Simulation summary

| Formula | Space group | Functional | Remark | Energy difference ΔE with respect to the zincblende phase [meV/atom] |
|---|---|---|---|---|
| rock salt SiC | - | PBE | doubtful: it includes the strain energy of another functional's geometry | 770.0 |
| wurtzite CdS | P63mc | Stillinger-Weber (force field) | doubtful: it includes the strain energy of another functional's geometry | 0.10 |
| ZnTe | P63/mmc | PW91 | doubtful: it includes the strain energy of another functional's geometry | 308.4 |
| 2H-GaP | - | GFN1-xTB (tight binding) | - | 7.10 |
| gallium antimonide GaSb | Immm, #71 | SCAN | doubtful: it includes the strain energy of another functional's geometry | 219.9 |
| aluminum antimonide AlSb | Cmcm, #63 | LDA | doubtful: it includes the strain energy of another functional's geometry | 156.7 |
| NiAs-type AlAs | P63/mmc | GFN1-xTB (tight binding) | doubtful: it relaxed to a cell whose proportions differ from the given one's by over 8% | -41.13 |
| wurtzite MgTe | P63mc | r2SCAN | - | -1.00 |
| BP | P6₃/mmc, #194 | PW91 | doubtful: it includes the strain energy of another functional's geometry | 1224 |
| hexagonal ZnSe | - | PBE+D3(BJ) | - | 5.29 |
| wurtzite InAs | P6₃mc, #186 | LDA | doubtful: it includes the strain energy of another functional's geometry | 9.53 |
| zinc oxide ZnO | P6₃/mmc, #194 | LDA | - | 286.9 |